Simulation summary

Formula	Space group	System	Method	Result
ordered PbSnSe0.5STe0.5	Pmmm, no. 47	-	MACE-MPA-0 (machine-learned potential)	highest zone-center phonon frequency of the computed cell 198.8 cm-1
zincblende gallium nitride	F-43m, no. 216	+2.4% (110) biaxial strain	r2SCAN	strain energy 16.94 meV/atom; mean in-plane normal stress in the tension-positive convention 9.658 GPa